Calculated properties

Formula	Space group	Case	Functional	Remark	Result
Ba2Co2SiGe	Imma	-	PBEsol	-	mean bond length at the Ge site for 4-fold coordination 2.322 Å
(100)-oriented Y5SiSe4 surface	I4/m	18.1-Å-thick slab	HSE06	-	workfunction 2.5 eV
Nb4GeC2Sb	P-6m2	-	PET-OMAD-S (machine-learned potential)	-	elastic stiffness constant C44 116.1 GPa; isotropic Poisson ratio (VRH) 0.292; longitudinal wave velocity of the polycrystalline aggregate 5.913 km s⁻¹; shear sound speed (polycrystalline) 3.206 km s⁻¹; Debye temperature ΘD from the average sound velocity 433.6 K
Pt3Ni4	Immm	(010) surface, 5.4 Å film	PBEsol	-	magnetic moment per atom 0.6 μ_B/atom
CaZnPb	P63mc	(10-10) surface, 12.2 Å film	HSE06	-	calculated band-gap energy 0.0 eV
PtAg4	R-3m	Au_Ag (next to 12 Ag), 1-in-28 replacement	r²SCAN+SOC	-	density of states within about 0.4 eV of the Fermi energy 0.321 states/eV per atom
(001)-oriented Co2Cu5 surface	C2/m	7.6-Å-thick slab	HSE12s	doubtful: it includes the strain energy of another functional's geometry	specific surface energy 1.5 J/m^2
Ca2PbI6	P-31m	free-standing 2D crystal, number of layers: 2	r2SCAN	-	ionization potential 6.7 eV
ScIn3AlN5	Imm2	-	PBEsol	-	bulk modulus K 151 GPa
(100)-oriented NaBaAgSnSe4 surface	I-4	7.4-Å-thick slab	HSE06	-	calculated lowest direct bandgap 2.584 eV
Y2Ag2Mg3	C2/m	-	PET-MAD-S 1.6 (machine-learned potential)	-	isotropic shear modulus μ (Hill approximation) 20.03 GPa; E_VRH 53.28 GPa; highest phonon frequency at q = 0 for the cell used in the calculation 254.2 cm^-1; isotropic Poisson ratio (VRH) 0.330; longitudinal wave velocity of the polycrystalline aggregate 4.093 km s⁻¹; shear sound speed (polycrystalline) 2.061 km s⁻¹
SnSi7	P21/m	Al_Sn, 12.5% Al-doped	GFN1-xTB (tight binding)	-	density of states within about 0.4 eV of the Fermi energy 0.144 states/eV per atom